Simulation summary

SrHfSe$_3$ [P6$_3$/mmc, #194] was studied in r2SCAN with spin-orbit coupling, where its E$_{inv}$ (r2SCAN, negative for inverted bands) equals 0.08 eV.

Within r2SCAN with spin-orbit coupling, Sc$_2$Te$_3$ [C2/m, #12] is found to have an E$_{inv}$ (r2SCAN, negative for inverted bands) of 0.15 eV.

Pb$_4$NiS$_4$ [P-43m, #215] was studied in r2SCAN with spin-orbit coupling, where its E$_{inv}$ (r2SCAN, negative for inverted bands) equals 0.71 eV.

Within r2SCAN with spin-orbit coupling, PbHgO3 [P63/mmc] is found to have an E$_{inv}$ (r2SCAN, negative for inverted bands) of -0.64 eV.

cubic BaPbO$_3$ [Pm-3m, #221] was studied in r2SCAN with spin-orbit coupling, where its E$_{inv}$ (r2SCAN, negative for inverted bands) equals -0.72 eV.

CaGe$_2$S$_2$ [P-3m1, #164] was studied in r2SCAN with spin-orbit coupling, where its E$_{inv}$ (r2SCAN, negative for inverted bands) equals 0.63 eV.

Within r2SCAN with spin-orbit coupling, Cd$_3$O$_2$Se [Cmcm, #63] is found to have an E$_{inv}$ (r2SCAN, negative for inverted bands) of -0.01 eV.

Within r2SCAN with spin-orbit coupling, SrPt [P63/mmc] is found to have an E$_{inv}$ (r2SCAN, negative for inverted bands) of -1.64 eV.

Ge$_2$SeS [P2$_1$/m, #11] was studied in r2SCAN with spin-orbit coupling, where its E$_{inv}$ (r2SCAN, negative for inverted bands) equals -0.27 eV.

Within r2SCAN with spin-orbit coupling, Fe$_5$OsBe$_4$Si$_6$ [P4/mmm, #123] is found to have an E$_{inv}$ (r2SCAN, negative for inverted bands) of 0.16 eV.

Within r2SCAN with spin-orbit coupling, WFeSn [F-43m] is found to have an E$_{inv}$ (r2SCAN, negative for inverted bands) of 1.08 eV.

Fe2OsBe2Si3 [P4/mmm] was studied in r2SCAN with spin-orbit coupling, where its E$_{inv}$ (r2SCAN, negative for inverted bands) equals 0.02 eV.